the aqueous cleavage of the Si-O bond of Si(OH)3-OSi(OH)3 (a cluster model of SiO2) by water (helped by H2SO4), 3 further explicit waters, etchant at 1 mol/L, its parts already together, an alternative to the lowest path found, associative path
functional: ωB97M-V/SMD//B3LYP-D4
remark: this method missed its lab check
overall free-energy barrier ΔG‡ (25 °C, largest climb from the reactants or any earlier minimum): 74.6 kJ mol⁻¹